bare a-InGaZnO$_{4}$, Zn atom (bonded to 2 C, and to O and Zn of the surface) of intact adsorbed ZnEt2, at a coverage of 0.86/nm²
functional: HSE06 ΔSCF on r²SCAN+rVV10 geometries
remark: its lab check passed, but had no case like this; one small patch, and a learned potential made the glass; its calibration, in a metal, may not carry over; at best metastable, as a reacted form is lower
Zn 2p3/2 BE (vs. E$_{vac}$ of the adsorbate-free surface, one-point calibration to experiment): 1028.04 eV

zinc-blende ZnS(110), with one H2S for each top Zn, a third of them split into SH and H, surface Zn atom (bonded to 4 S; 2.0 Å below the surface's top heavy atom; one of 6 alike)
functional: r²SCAN ΔSCF on r²SCAN+rVV10 geometries
remark: its lab check passed, but had no case like this; the surface is metastable, as it has a lower form; its calibration, in a metal, may not carry over
Zn 2p3/2 CEBE (vs. vacuum, calibrated to one measured line): 1026.65 eV

clean wurtzite ZnO(10$\bar{1}$0)
functional: HSE06 ΔSCF on r²SCAN+rVV10 geometries
remark: its calibration, in a metal, may not carry over
interior Zn 2p3/2 BE (depth ≈ 5 Å, vs. E$_{vac}$, one-point calibration to experiment): 1026.16 eV

clean Mo(110) surface, Zn atom (bonded to 2 C, and to 4 Mo of the surface) of intact adsorbed ZnEt2, at a coverage of 0.89/nm²
functional: PBEsol ΔSCF on r²SCAN+rVV10 geometries
remark: its lab check passed, but had no case like this; its calibration, in a metal, may not carry over; at best metastable, as a reacted form is lower
BE(Zn 2p3/2) relative to the Fermi edge with single-line experimental calibration: 1021.19 eV

clean Rh(111) surface, Zn atom (in C2H5Zn; bonded to C, and to 3 Rh of the surface) of the adsorbed product of the step ZnEt2 → ZnEt* + Et*, at a coverage of 1.01/nm²
functional: PBEsol ΔSCF on r²SCAN+rVV10 geometries
remark: its lab check passed, but had no case like this; its calibration, in a metal, may not carry over; the product may have lower forms
BE(Zn 2p3/2) relative to the Fermi edge with single-line experimental calibration: 1020.75 eV

α-cristobalite SiO2(101) with 4.9 single silanols per nm², Zn atom (in Cl3HfOZn; bonded to O, and to O of the surface) of the adsorbed product of the step Zn-O-H* + HfCl4 → Zn-O-HfCl3* + HCl (earlier: ZnMe2 binds at O-H and loses Me as CH4, then H2O replaces the grafted group's Me with OH, releasing CH4), coverage 0.61 per nm²
functional: HSE06 ΔSCF on r²SCAN+rVV10 geometries
remark: its lab check passed, but had no case like this; its calibration, in a metal, may not carry over; the product may have lower forms
Zn 2p3/2 BE (vs. E$_{vac}$ of the adsorbate-free surface, one-point calibration to experiment): 1028.35 eV

bare MgO(100), Zn atom (bonded to 2 C, and to O of the surface) of intact adsorbed ZnEt2, coverage 0.71 per nm²
functional: r²SCAN ΔSCF on r²SCAN+rVV10 geometries
remark: its lab check passed, but had no case like this; its calibration, in a metal, may not carry over
Zn 2p3/2 BE (vs. E$_{vac}$ of the adsorbate-free surface, one-point calibration to experiment): 1026.21 eV

hydroxylated α-Al$_{2}$O$_{3}$(0001) termination with 15.3 μ-OH/nm², Zn atom (in C2H5Zn; bonded to C, and to 3 O of the surface) of the adsorbed product of the step O-H* + ZnEt2 → O-ZnEt* + C2H6, at a coverage of 0.73/nm²
functional: HSE06 ΔSCF on r²SCAN+rVV10 geometries
remark: its lab check passed, but had no case like this; its calibration, in a metal, may not carry over; the product may have lower forms
Zn 2p3/2 BE (vs. E$_{vac}$ of the adsorbate-free surface, one-point calibration to experiment): 1025.65 eV